Calculated properties

| compound | symmetry | system | method | remark | result |
|---|---|---|---|---|---|
| corundum (Al2O3) | - | C(Al)-O(i) complex, charge +2, spin 1/2, about C1 symmetry, nucleus: C with 4 O at 1.37 to 1.41 Å, part of the defect, 2.83 Å from the atom with the most spin | HSE06 | - | smallest-magnitude principal component of the carbon-13 HFC tensor -1.07 MHz; principal ¹³C hyperfine coupling constant of intermediate magnitude -3.46 MHz; A(¹³C) principal value (largest in magnitude) -4.65 MHz; core-polarization contribution to the ¹³C isotropic hyperfine coupling constant -0.22 MHz |
| RuAl | Pm-3m, no. 221 | under (112)[-1-11] shear, all other stress components relaxed | r2SCAN | - | lowest Christoffel eigenvalue ρv² over all propagation directions at 14% shear strain 72.6 GPa; lowest Christoffel eigenvalue ρv² over all propagation directions at 21% shear strain 42.8 GPa |
| sublimation of solid Ga2I6 to gaseous Ga2I6 | - | molecular crystal, SG P21/c, 2 f.u./primitive cell | rev-vdW-DF2 | this method missed its lab check on differences between like compounds; probably too high, as the crystal has no thermal expansion or disorder | sublimation entropy ΔS_sub at 298 K and 1 bar 213 J/(mol K) |
| W2N | I41/amd, no. 141 | randomly placed Si atoms on W sites, defect-to-lattice-site ratio 3.1:100, corresponding to 5% of the tungsten positions | r²SCAN on PBEsol geometries | many defects may have changed form on relaxing | density of states at the Fermi level 0.46 states/(eV atom) |
| Ta | Im-3m, no. 229 | free-standing 1.32 nm diameter [100] nanowire, 25-atom repeat unit | PBEsol on rescaled r²SCAN geometries | this method missed its lab check on elements' work functions | electron work function 4.26 eV |
| the reaction ScCp2* + H* → Sc(Cp)* + CpH* on Al/Sc-terminated Al3Sc(111) | - | - | harmonic transition-state theory on optB88-vdW//rev-vdW-DF2 | the same calculation in rev-vdW-DF2 missed its lab check on barriers; only an estimate, as no saddle converged | log10(kf/s⁻¹) at 200 °C, per site at unit coverages -2.4; log10(kf/s⁻¹) at 300 °C, per site at unit coverages 0.3; log10(kf/s⁻¹) at 400 °C, per site at unit coverages 2.2; log10 kb (s⁻¹ per site, unit coverages) at 300 °C 8.7 |
| atomic H adsorbed on α-cristobalite SiO2(101) with 4.9 Cl per nm² | - | adsorbate density 0.61 nm^-2 | r²SCAN+rVV10 | - | nearest nonbonded approach of adsorbate H to surface Cl 3.22 Å |
| AsH3 on θ-TaN(0001) with a full NH layer in place of the next N layer | - | undissociated, 1.12 molecules/nm² | vdW-DF2 | not checked against measurements; an idealized termination | binding energy to the surface (negative if bound) -0.22 eV |
| gaseous SiF3(NHMe)⁻ | - | doublet, anion of: trifluoro(methylamino)silane | ωB97X-D3(BJ) | the ion is at best metastable | center-to-ligand d_min(Si–F) 1.655 Å; longest Si–F distance from the central atom to a ligand 1.704 Å; Si–N distance 1.749 Å; F-Si-F bond angle (min.) 93 deg; θ_max(F–Si–F) 168 deg; smallest F–Si–N valence angle 92 deg |
| gaseous SBr2 | - | name: sulfur dibromide | ωB97X-D3(BJ) | - | harmonic vibrational wavenumber (mode 1 of 3, in increasing order) 135 1/cm; harmonic vibrational wavenumber (mode 2 of 3, in increasing order) 437 1/cm; harmonic vibrational wavenumber (mode 3 of 3, in increasing order) 456 1/cm |
| substitutional S on W sites at the (103)[010] symmetric tilt grain boundary of C11b-WSi2 | - | 1 solute atom per 1.00 nm² | r2SCAN | not checked against measurements | energy of the solute at its most stable segregation site minus that on a substitutional site in bulk WSi2 -1.28 eV |
| the reaction CH3CH2I* → C2H5* + I* on Ir(111) | - | - | rev-vdW-DF2 | further bonds break past the saddle | length of the breaking C-I bond in the transition state 2.57 Å; ν‡ (magnitude of the imaginary frequency, fixed slab) 83 1/cm; net Bader charge of the adsorbate at the transition state 0.25 e; ZPE difference between transition state and initial state -0.10 eV |
| dissociation step Mo(HF)(NH)F2(ad) → Mo(NH)F2(ad) + HF(ad) on β-Mo2N(001) with mixed Mo/N termination | - | - | RPBE//rev-vdW-DF2 | - | ETS − EIS, with the adsorbed reactant as initial state 0.33 eV |
| GB diffusion of Au in the Σ5 (210)[001] symmetric tilt GB of fcc Cu | - | - | PBEsol | the same calculation in r2SCAN missed its lab check | relative stability of substitutional Au (energy above the lowest-energy Au state there) 0.00 eV; relative stability of the Au_Cu–V_Cu pair (energy above the most stable Au state there) 0.28 eV; ΔE_int for Au (interstitial or interstitialcy, relative to the most stable Au state there) 0.30 eV |
| bond-breaking attack by water, assisted by H2NCH2CH2NH2, on the Si–O bond of the low-k SiOCH model cluster Si(CH3)3–OSiH3 in the aqueous phase | - | 3 extra explicit H2O, [etchant] = 1 M, associative pathway | B3LYP-D4/C-PCM | this method missed its lab check | increase in Gibbs energy at 25 °C across the pair of points setting the barrier in ωB97M-V 93.0 kJ mol⁻¹ |
| YAl3N4 | Cm, no. 8 | point defect As(i), chemically ordered alloy | HSE06 | this charge state isn't settled | nearest-neighbour distance dNN of As (neighbour: N), charge +3 1.88 Å; nearest-neighbour distance dNN of As (neighbour: N), charge +1 1.87 Å; nearest-neighbour distance dNN of As (neighbour: N), charge 0 1.84 Å; nearest-neighbour distance dNN of As (neighbour: N), charge -2 1.98 Å |
| an isolated pair of neutral Ti and Pt atoms | - | lowest electronic state found, relative to the separate atoms | scalar-relativistic PBE0 | not checked against measurements | E_int at R = 0.3 Å 9612.1 eV; E_int at R = 0.35 Å 6428.6 eV; E_int at R = 0.4 Å 4399.4 eV; E_int at R = 0.45 Å 3089.1 eV; E_int at R = 0.5 Å 2229.0 eV; E_int at R = 0.6 Å 1232.9 eV |
| breaking of the Si-N bond by OH⁻(aq) in SiN_x modeled as the cluster SiF3-N(SiH3)2 | - | microsolvated by 3 extra waters, 1 mol/L etchant, associative route, not the most favorable path found | ωB97M-V/C-PCM//B3LYP-D4 | this method missed its lab check; rough, as a constrained structure stands in for a saddle; ωB97M-V's Si-N barriers are far below those from measured etch rates | overall free-energy barrier ΔG‡ (25 °C, largest climb from the reactants or any earlier minimum) 86.0 kJ mol⁻¹ |
| bare TiN(100) | - | MoCl5 adsorbed on a full inhibitor layer of CF3COOH (bound by CF3COOH → C2O2F3* + ½ H2; 5.6 per nm²), less one molecule per cell,, 1.78 nm² cell, gas at 10 Pa | transition-state theory on optB88-vdW//r²SCAN+rVV10 | not checked against measurements; with estimated vibrations | log10 of the equilibrium fractional coverage by the intact molecule at 400 °C, ignoring reactions -9.2 |
| CH2CHCC adsorbed on IrAl(110) exposing both Al and Ir atoms | - | - | optB88-vdW//rev-vdW-DF2 | the same calculation in rev-vdW-DF2 missed its lab check | ΔE_form (ref. CH4(g) and H2(g)) 5.28 eV |
| polar orthorhombic (space group No. 29) HfO2 with Zr on 50% of cation sites, the dopants arranged to fill adjacent cation planes normal to c in turn | - | fully relaxed Hf16Zr16O64 supercell | r²SCAN+rVV10 | - | average transverse effective charge Z*T of Zr 5.33 e; average transverse effective charge Z*T of Hf 5.25 e; average transverse effective charge Z*T of O -2.65 e |
| the reaction Al(C2H5)3* → Al(C2H5)2* + C2H5* on Al-terminated θ-CuAl2(001) precovered with 2.2 acac per nm² | - | 1.83 nm² cell, acac: acetylacetonate | optB88-vdW//rev-vdW-DF2 | the same calculation in rev-vdW-DF2 missed its lab check on clean surfaces' barriers; the surface itself rearranges; the layer rearranges into a higher form than its reference, and a lower one may exist; the layer has a lower arrangement that the search missed; only an estimate, as no saddle converged | ETS − EIS, with the adsorbed reactant as initial state 0.52 eV |
| Ruddlesden-Popper-type Sr2TiO4 with 2 K and 2 Ta substituting for Sr and Ti, respectively, per 4 formula units | - | lowest arrangement found, stress-free, space group Cm, the ideal Ruddlesden-Popper cell's axes a ≤ b, single domain at 0 K and fixed strain | PBEsol | the same calculation in r2SCAN+rVV10 missed its lab check; a very soft mode makes the permittivity uncertain along one axis; functionals disagree on whether it's polar; the cell is polar, so this may be a frozen ferroelectric's response; its symmetry isn't settled | static relative permittivity εr (lowest principal value) 14.5; intermediate principal static dielectric constant 166; static relative permittivity εr (maximum principal value) 445 |
| GaCl3 on an amorphous InGaZnO4 film surface with [OH] = 6.9 nm⁻² | - | undissociated, 0.86 molecules/nm² | r²SCAN+rVV10 | one small patch, and a learned potential made the glass; the surface is metastable, as it has a lower form; at best metastable, as a reacted form is lower in r2SCAN+rVV10 | adsorbate net charge from Bader analysis -0.10 e; change in vacuum level on adsorption 0.63 eV |
| bare Ru(0001) surface | - | reaction SiMe3(OMe) → C4H11OSi* + H* (by C-H scission; SiMe3(OMe) = methoxytrimethylsilane), supercell area of 1.01 nm² | r²SCAN+rVV10 | - | atoms-in-molecules (AIM) charge of the reacting Ru atom at the transition state 0.06 e; atoms-in-molecules (AIM) charge of the reacting C atom at the transition state -0.96 e; atoms-in-molecules (AIM) charge of the reacting H atom at the transition state -0.02 e |
| beryllium- and zirconium-codoped wurtzite GaN, with 8.33% and 8.33% of cation sites occupied, respectively | - | unstressed single-domain crystal, disorder represented by a single Ga40Be4Zr4N48 quasirandom cell | r²SCAN+rVV10 | not checked against measurements | piezoelectric stress constant e33 1.05 C/m²; piezoelectric stress constant e31 -0.45 C/m²; piezoelectric stress constant e15 -0.28 C/m²; effective e31 of a clamped film -0.78 C/m² |
| SiC | F-43m, no. 216 | Ti on Si's site at the coherent twin boundary on (111), rotation-type twin, total supercell charge 0 | r2SCAN | - | Bader charge of Ti at the site nearest the fault plane 1.82 e; nearest-neighbour distance of Ti at the site closest to the fault plane 1.995 Å; Bader charge of Ti far from the fault 1.82 e; nearest-neighbor distance of Ti far from the fault 2.001 Å; V_rel (far from the fault) 5.4 Å3 |
| Na on W's site in free-standing monolayer 2H-WSe2 | - | - | r²SCAN+rVV10 | not checked against measurements | formation energy in the neutral charge state with bulk bcc Na and bcc W as references 3.83 eV |
| GeBr3⁻ formation by electron attachment to gas-phase GeClBr3 with loss of a neutral chlorine atom | - | - | B2GP-PLYP-D3(BJ)//ωB97X-D3(BJ) | not checked against measurements | Eth (thermochemical, 0 K) -0.17 eV |
| YAG (Y3Al5O12) | Ia-3d, no. 230 | point defect Zn(Y), using elemental reference phases for the atomic chemical potentials | rev-vdW-DF2 with HSE06 band edges | not checked against measurements | defect formation enthalpy with the Fermi energy at midgap 6.92 eV; ground-state defect charge for EF − EV = Eg/2 -1 e |
| (111) surface of cubic bixbyite In2O3, initially clean, following adsorption of 3.4 HCl nm⁻² | - | removal of one surface atom as H2O(g), cell area 1.78 nm² | r²SCAN+rVV10 | not checked against measurements; an upper bound | lowest-energy removal cost among the sites examined, any ligands taken off the surface 0.97 eV |
| gas-phase dissociative ionization e⁻ + AuMe2 → AuMe + CH3⁺ + 2 e⁻ | - | - | r²SCAN-D4//ωB97X-D3(BJ) | not checked against measurements | Eth (thermochemical, 0 K) 11.30 eV |